DFT results

## α-cristobalite SiO2(101) surface with 4.9 NH2 groups per nm², C atom (in C4H10AlO; bonded to 3 H and C; one of 2 alike) of the adsorbed product of the step N-H* + AlMe2(OiPr) → N-AlMe(OiPr)* + CH4, surface coverage 0.61 nm⁻²
r2SCAN ΔSCF on r2SCAN+rVV10 geometries results
remark: not checked against measurements; one of several forms of this termination; the surface is metastable, as it has a lower form; the product may have lower forms
C 1s binding energy shift relative to C bonded to 3 H and C in gas-phase AlMe2(OiPr): -1.64 eV
initial-state part of the C 1s shift (relative to C bonded to 3 H and C in gaseous AlMe2(OiPr)): -0.87 eV
screening contribution to the C 1s CLS vs. C bonded to 3 H and C in gas-phase Me2AlOiPr: -0.77 eV